Computed values

We ran r2SCAN meta-GGA on CdBeGeS3O (space group P1, triclinic) (+2% (010) biaxial strain) and found that its calculated lowest direct bandgap is 2.366 eV.
When HfCa4Ge3O12 (space group P-1, triclinic) is calculated with DFT (PBEsol), the εs is 22.5.
We ran PET-OMAD-S (machine-learned potential) on TiAuAgCs2S4 (space group C222, orthorhombic) (1.5 GPa) and found that its mean atomic volume is 25.2 Å³/atom.
We ran HSE06 hybrid DFT on Rh2WMg (space group Cmmm, orthorhombic) and found that its mean atomic volume is 14.6 Å³/atom.